First-principles data

compound	space group	system	method	E_vac − E_CBM [eV]
NaAlP2Se6	-	atomically thin sheet	DFT (PBEsol)	3.89
TlCuZrSe3	Cmcm	(110) surface, 3.7 Å film	HSE06 hybrid DFT	3.94
RbHgSbSe3	P21/c	(001) surface, 12.6 Å film	r2SCAN meta-GGA	2.83
BiNbO4	C2/c	(010) surface, 5.6 Å film	MS1	4.63